| Compound | Space group | Method | Result |
|---|---|---|---|
| hexagonal RbCdCO3F | P-6m2 | DFT (r2SCAN) | EFG V_zz (Rb) -7.09 ×10²¹ V/m²; asymmetry parameter η of the Rb EFG tensor 0.00; Rb quadrupolar coupling magnitude 22.9 MHz; highest Rb NQR frequency 11.5 MHz; EFG V_zz (Cd) -1.33 ×10²¹ V/m²; asymmetry parameter η of the Cd EFG tensor 0.00 |
| trigonal UHg2F6 | P-31m | r2SCAN+rVV10 | minimum U–F interatomic distance 2.08 Å; distance between nearest mercury atoms 2.85 Å |
| triclinic C13H18N4O2S | P-1 | r2SCAN+rVV10 shifted to the HSE06 gap | refractive index n (λ → ∞) 1.73; ε_∞ 3.01; refractive index at a wavelength of 589 nm 1.78; Δn(λ → ∞) 0.138; birefringence Δn at 589 nm 0.152; Abbe value 23 |
| hexagonal YN | P63/mmc | DFT (r2SCAN) | ab-plane effective electron mass 0.59 m_0; electron mass parallel to the c-axis 0.22 m_0 |
| hexagonal Ga4Mg7 | P-6m2 | DFT (r2SCAN) | real part ε_1 of the complex permittivity for 633 nm light -13; Im(ε) at 633 nm 51 |
| La2Pt6Sb | C2/m | DFT (r2SCAN) | ħω_p 3.15 eV; Fermi-surface rms average of v_F 4.47 ×10⁵ m/s; resistivity–mean free path product (ρλ) 23.7 ×10⁻¹⁶ Ω m²; smallest principal plasma frequency 2.86 eV; largest principal plasma frequency 3.66 eV; product of bulk resistivity and mean free path (ρ_0λ) along the optimal axis 18.1 ×10⁻¹⁶ Ω m² |
| ScTa4C5 | R-3m | DFT (r2SCAN) | formation energy per atom -0.76 eV atom⁻¹ |
| rhombohedral ReCoSr2O6 | R-3 | r2SCAN+U | color coordinate L* 52; CIELAB a* 5; CIELAB b* 10; C* (CIELAB color) 11 |